Simulation summary

Experiment gives Zn2SiO4 (willemite, R-3) at ambient pressure a band gap of 5.4 eV. When tetragonal zinc orthosilicate [#122] (at 7.5 GPa) is calculated with r2SCANh, the calculated electronic band gap is 4.56 eV.
When monoclinic Na2VS2F [#12] ([010]–[100] shear strain: +3.38%) is calculated with HSE06 (remark: doubtful: the result may have an error that comes from the set-up or the analysis), the largest single-site spin moment (m_max) is 1.816 μB.